ωB97X-D3(BJ) run on the product complex of the gas-phase ligand exchange RuHCl(CO)3 + SiH4 → RuH2(CO)3 + SiH3Cl, singlet finished: Si-Cl distance (bond that the reaction forms) = 2.10 Å, Si-Cl Mayer bond order (bond that the reaction forms) = 1.07